Calculated properties

Task: estimate the r2SCAN + harmonic transition-state theory result for normal Si-Si bond near the interface between Si(001) and SiO₂ (0.2 Å into the amorphous SiO2 from interface 2, total charge 0, reaction: Si-Si + HCl → Si-Cl + H-Si) (remark: one path at one site in one model; an end point may not be fully relaxed; more than one step, with one saddle converged; the path dips below its end; only H's modes are counted; no tunnelling; not checked against measurements).
Answer: kinetic isotope effect on the reverse rate constant, k_H/k_D, at 125 °C 2.7 and kinetic isotope effect on the reverse rate constant, k_H/k_D, at 400 °C 1.9

Q: What does r2SCAN + harmonic transition-state theory give for a Ge dangling bond bonded to two Si atoms and one Ge atom near the interface between SiO₂ and fully relaxed Si₀.₅Ge₀.₅(001) (0.9 Å into the Si0.5Ge0.5 from interface 1, total charge +1, reaction: Ge-H + H on an anion → bare Ge + H2) (remark: one path at one site in one model; only H's modes are counted; no tunnelling; the same calculation in HSE06 missed its lab check)?
A: The kinetic isotope effect on the reverse rate constant, k_H/k_D, at 125 °C is 2.1 and the kinetic isotope effect on the reverse rate constant, k_H/k_D, at 400 °C is 2.0.

Task: estimate the r2SCAN + harmonic transition-state theory result for V_O defect in the interface region of a-HfO₂ on a-InGaZn₄O₇ (1.8 Å into the amorphous InGaZn4O7 from interface 1, total charge 0, reaction: the O vacancy + H2 → 2 H on its cations) (remark: one path at one site in one model; more than one step, with one saddle converged; only H's modes are counted, with one too many at the saddle; no tunnelling; not checked against measurements).
Answer: kinetic isotope effect on the reverse rate constant, k_H/k_D, at 125 °C 1.0 and kinetic isotope effect on the reverse rate constant, k_H/k_D, at 400 °C 1.0

Q: What does r2SCAN + harmonic transition-state theory give for a C dangling bond on a top-layer C_Si antisite back-bonded to three C atoms near the polar-face SiO₂/4H-SiC interface (model 4) (0.9 Å into the 4H-SiC from interface 1, the Si face, (0001), of 4H-SiC against SiO2, total charge +1, reaction: C-H + H in a bond of the channel → bare C + H2) (remark: one path at one site in one model; the bonds that change differ from those named; only H's modes are counted; no tunnelling; the same calculation in HSE06 missed its lab check)?
A: The kinetic isotope effect on the reverse rate constant, k_H/k_D, at 125 °C is 1.3 and the kinetic isotope effect on the reverse rate constant, k_H/k_D, at 400 °C is 1.6.

Task: estimate the r2SCAN + harmonic transition-state theory result for an N dangling bond (backed by three Si) near the interface of Si3N4 on Si(111) (5.2 Å into the amorphous Si3N4 from interface 1, total charge 0, reaction: N• + H2 → N-H + H) (remark: one path at one site in one model; only H's modes are counted; no tunnelling; not checked against measurements).
Answer: kinetic isotope effect on the reverse rate constant, k_H/k_D, at 125 °C 1.2 and kinetic isotope effect on the reverse rate constant, k_H/k_D, at 400 °C 1.3

Q: What does r2SCAN + harmonic transition-state theory give for a Ge dangling bond (backed by three Si) near the interface of SiO2 on relaxed Si0.75Ge0.25(001) (0.5 Å into the Si0.75Ge0.25 from interface 2, total charge +1, reaction: Ge-H + H in a bond of the channel → bare Ge + H2) (remark: one path at one site in one model; only H's modes are counted; no tunnelling; the same calculation in HSE06 missed its lab check)?
A: The kinetic isotope effect on the reverse rate constant, k_H/k_D, at 125 °C is 2.5 and the kinetic isotope effect on the reverse rate constant, k_H/k_D, at 400 °C is 2.2.

Q: What does r2SCAN + harmonic transition-state theory give for an O vacancy near the interface of amorphous SiO2 on amorphous InGaZnO4 (model 2) (0.5 Å into the amorphous SiO2 from interface 2, total charge +2, reaction: H in the O vacancy + H on a nearby anion → the vacancy + H2) (remark: one path at one site in one model; only H's modes are counted; no tunnelling; not checked against measurements)?
A: The kinetic isotope effect on the reverse rate constant, k_H/k_D, at 125 °C is 1.5 and the kinetic isotope effect on the reverse rate constant, k_H/k_D, at 400 °C is 1.7.

Task: estimate the r2SCAN + harmonic transition-state theory result for an N dangling bond bonded to two Si, close to the interface of Si₄O₅N₂ on (001) Si (4.6 Å into the amorphous Si4O5N2 from interface 2, total charge 0, reaction: N-H + H′2 → N-H′ + HH′) (remark: one path at one site in one model; only H's modes are counted; no tunnelling; not checked against measurements).
Answer: kinetic isotope effect on the reverse rate constant, k_H/k_D, at 125 °C 3.6 and kinetic isotope effect on the reverse rate constant, k_H/k_D, at 400 °C 2.7

Task: estimate the r2SCAN + harmonic transition-state theory result for a Si dangling bond (backed by three N) near the interface of Si3N4 on the polar faces of Al0.25Ga0.75N (5.1 Å into the amorphous Si3N4 from interface 2, the N face, (000-1), of Al0.25Ga0.75N against Si3N4, total charge 0, reaction: Si-H + H′2 → Si-H′ + HH′) (remark: one path at one site in one model; the products have a lower arrangement; only H's modes are counted; no tunnelling; not checked against measurements).
Answer: kinetic isotope effect on the reverse rate constant, k_H/k_D, at 125 °C 2.8 and kinetic isotope effect on the reverse rate constant, k_H/k_D, at 400 °C 2.2

Task: estimate the r2SCAN + harmonic transition-state theory result for a near-interface C dangling bond backed by three Si, Al₂O₃ on 4H-SiC(0001) (1.0 Å into the 4H-SiC from interface 2, the C face, (000-1), of 4H-SiC against Al2O3, total charge 0, reaction: C-H → bare C + H in a nearby bond) (remark: one path at one site in one model; the products have a lower arrangement; only H's modes are counted; no tunnelling; the same calculation in HSE06 missed its lab check).
Answer: kinetic isotope effect on the reverse rate constant, k_H/k_D, at 125 °C 3.4 and kinetic isotope effect on the reverse rate constant, k_H/k_D, at 400 °C 2.2

Q: What does r2SCAN + harmonic transition-state theory give for a dangling-bond center P2O≡In• near the interface between Al₂O₃ and an In-terminated InP(001) substrate (0.4 Å into the InP from interface 2, the lower cation-terminated (001) face of InP against Al2O3, total charge 0, reaction: In• + H2O → In-OH + H) (remark: one path at one site in one model; the released atom ends up bonded, not free; the products have a lower arrangement; only H's modes are counted; no tunnelling; not checked against measurements)?
A: The kinetic isotope effect on the reverse rate constant, k_H/k_D, at 125 °C is 2.2 and the kinetic isotope effect on the reverse rate constant, k_H/k_D, at 400 °C is 1.7.

Q: What does r2SCAN + harmonic transition-state theory give for Si dangling bond with two Si and one O back bonds near the Si(001)/Al₂O₃ interface (0.6 Å into the Si from interface 1, the upper (001) face of Si against Al2O3, total charge 0, reaction: Si• + NH3 → Si-NH2 + H) (remark: one path at one site in one model; the bonds that change differ from those named; the released atom ends up bonded, not free; only H's modes are counted; no tunnelling; not checked against measurements)?
A: The kinetic isotope effect on the reverse rate constant, k_H/k_D, at 125 °C is 2.1 and the kinetic isotope effect on the reverse rate constant, k_H/k_D, at 400 °C is 1.7.

Task: estimate the r2SCAN + harmonic transition-state theory result for an N dangling bond (backed by three Ga) near the interface of Al2O3 on GaN(0001) (1.0 Å into the GaN from interface 2, the N face, (000-1), of GaN against Al2O3, total charge +1, reaction: among the atoms of N-H + H on an anion, a step that breaks N-H, O-H, Al-O, Al-O and Al-O and forms N-H, O-Al and O-H) (remark: one path at one site in one model; a more direct path may be much lower; more than one step, with one saddle converged; only H's modes are counted; no tunnelling; not checked against measurements).
Answer: kinetic isotope effect on the reverse rate constant, k_H/k_D, at 125 °C 3.9 and kinetic isotope effect on the reverse rate constant, k_H/k_D, at 400 °C 2.3

Q: What does r2SCAN + harmonic transition-state theory give for an O vacancy near the interface of Hf0.5Zr0.5O2/SiO2 on Si(001) (0.1 Å into the amorphous Hf0.5Zr0.5O2 from interface 2, the first interface of SiO2 with Hf0.5Zr0.5O2, total charge +1, reaction: H in the O vacancy → the vacancy + H on a nearby anion) (remark: one path at one site in one model; the products have a lower arrangement; only H's modes are counted, with one too many at the saddle; no tunnelling; not checked against measurements)?
A: The kinetic isotope effect on the reverse rate constant, k_H/k_D, at 125 °C is 2.3 and the kinetic isotope effect on the reverse rate constant, k_H/k_D, at 400 °C is 1.6.

Q: What does r2SCAN + harmonic transition-state theory give for an N dangling bond (backed by two Si) near the interface of Si3N4 on the polar faces of GaN (1.8 Å into the amorphous Si3N4 from interface 2, the N face, (000-1), of GaN against Si3N4, total charge 0, reaction: among the atoms of N• + H2, a step that breaks N-H and N-H and forms N-H) (remark: one path at one site in one model; a more direct path may be much lower; more than one step, with one saddle converged; the products have a lower arrangement; only H's modes are counted; no tunnelling; not checked against measurements)?
A: The kinetic isotope effect on the reverse rate constant, k_H/k_D, at 125 °C is 1.2 and the kinetic isotope effect on the reverse rate constant, k_H/k_D, at 400 °C is 1.3.

Task: estimate the r2SCAN + harmonic transition-state theory result for a Ge DB backed by three Ge atoms near the Ge(001)/GeO₂ interface (0.9 Å into the Ge from interface 1, total charge 0, reaction: Ge-H + H2O → Ge-OH + H2) (remark: one path at one site in one model; the products have a lower arrangement; only H's modes are counted; no tunnelling; not checked against measurements).
Answer: kinetic isotope effect on the reverse rate constant, k_H/k_D, at 125 °C 2.4 and kinetic isotope effect on the reverse rate constant, k_H/k_D, at 400 °C 2.1

Task: estimate the r2SCAN + harmonic transition-state theory result for V_O defect in the interface region of a-ZrO₂ on a-Al₂O₃ (0.9 Å into the amorphous Al2O3 from interface 1, total charge +1, reaction: H in the O vacancy → the vacancy + H on a nearby anion) (remark: one path at one site in one model; the products have a lower arrangement; only H's modes are counted; no tunnelling; not checked against measurements).
Answer: kinetic isotope effect on the reverse rate constant, k_H/k_D, at 125 °C 4.0 and kinetic isotope effect on the reverse rate constant, k_H/k_D, at 400 °C 2.3

Task: estimate the r2SCAN + harmonic transition-state theory result for V_O defect in the interface region of a-HfO₂ on a-In₂O₃ (0.3 Å into the amorphous In2O3 from interface 2, total charge 0, reaction: the O vacancy + H2 → 2 H on its cations) (remark: one path at one site in one model; an end point may not be fully relaxed; only H's modes are counted; no tunnelling; not checked against measurements).
Answer: kinetic isotope effect on the reverse rate constant, k_H/k_D, at 125 °C 2.1 and kinetic isotope effect on the reverse rate constant, k_H/k_D, at 400 °C 1.7

Task: estimate the r2SCAN + harmonic transition-state theory result for V_O near the a-Al₂O₃/bixbyite-In₂O₃(001) interface (0.0 Å into the bixbyite In2O3 from interface 1, total charge +1, reaction: H in the O vacancy → the vacancy + H on a nearby anion) (remark: one path at one site in one model; the products have a lower arrangement; only H's modes are counted; no tunnelling; not checked against measurements).
Answer: kinetic isotope effect on the reverse rate constant, k_H/k_D, at 125 °C 4.5 and kinetic isotope effect on the reverse rate constant, k_H/k_D, at 400 °C 2.6

Q: What does r2SCAN + harmonic transition-state theory give for V_O defect in the interface region of a-Al₂O₃ on a-InGa₃Zn₂O₈ (1.7 Å into the amorphous InGa3Zn2O8 from interface 2, total charge +2, reaction: H in the O vacancy + H on a nearby anion → the vacancy + H2) (remark: one path at one site in one model; may include a change elsewhere in the stack; only H's modes are counted, with one too many at the saddle; no tunnelling; not checked against measurements)?
A: The kinetic isotope effect on the reverse rate constant, k_H/k_D, at 125 °C is 0.6 and the kinetic isotope effect on the reverse rate constant, k_H/k_D, at 400 °C is 0.9.

Task: estimate the r2SCAN + harmonic transition-state theory result for a regular O atom near the interface of amorphous Al2O3 on amorphous InGaZnO4 (3.1 Å into the amorphous Al2O3 from interface 2, total charge +1, reaction: O-H → H on another O, sought towards the channel's middle) (remark: one path at one site in one model; may include a change elsewhere in the stack; an end point may not be fully relaxed; the products have a lower arrangement; only H's modes are counted; no tunnelling; not checked against measurements).
Answer: kinetic isotope effect on the reverse rate constant, k_H/k_D, at 125 °C 3.6 and kinetic isotope effect on the reverse rate constant, k_H/k_D, at 400 °C 2.3

Q: What does r2SCAN + harmonic transition-state theory give for a Si dangling bond (backed by two Si and one O) near the interface of HfSiO4 on Si(001) (0.7 Å into the Si from interface 1, the upper (001) face of Si against HfSiO4, total charge 0, reaction: Si• + H2 → Si-H + H) (remark: one path at one site in one model; the released atom ends up bonded, not free; the products have a lower arrangement; only H's modes are counted; no tunnelling; the same calculation in HSE06 missed its lab check)?
A: The kinetic isotope effect on the reverse rate constant, k_H/k_D, at 125 °C is 4.2 and the kinetic isotope effect on the reverse rate constant, k_H/k_D, at 400 °C is 2.3.

Q: What does r2SCAN + harmonic transition-state theory give for an N vacancy near the interface of Al2O3 on Al0.25Ga0.75N(0001) (4.0 Å into the Al0.25Ga0.75N from interface 1, the Ga face, (0001), of Al0.25Ga0.75N against Al2O3, total charge +2, reaction: H in the N vacancy → the vacancy + H on a nearby anion) (remark: one path at one site in one model; the products have a lower arrangement; only H's modes are counted; no tunnelling; not checked against measurements)?
A: The kinetic isotope effect on the reverse rate constant, k_H/k_D, at 125 °C is 3.9 and the kinetic isotope effect on the reverse rate constant, k_H/k_D, at 400 °C is 2.4.

Q: What does r2SCAN + harmonic transition-state theory give for a regular O atom near the interface of amorphous HfO2 on amorphous InGa3Zn2O8 (5.5 Å into the amorphous HfO2 from interface 2, total charge +1, reaction: O-H → H on another O, sought towards the channel's middle) (remark: one path at one site in one model; only H's modes are counted, with one too many at the saddle; no tunnelling; not checked against measurements)?
A: The kinetic isotope effect on the reverse rate constant, k_H/k_D, at 125 °C is 1.0 and the kinetic isotope effect on the reverse rate constant, k_H/k_D, at 400 °C is 1.0.